First-principles data

compound & case & method & ⁶⁹Ga quadrupolar coupling constant C$_{Q}$ [MHz] & Voronoi spin population of the atom [electrons] \\
\hline
GaN & hydrogen–calcium defect pair (H$_\text{i}$–Ca$_\text{Ga}$), charge +1, spin 1/2, about C1 symmetry, nucleus: Ga with 4 N at 1.91 to 1.98 Å, 1.98 Å from the atom with the most spin & DD-PBE0 on HSE06 geometries & 23.4 & -0.004 \\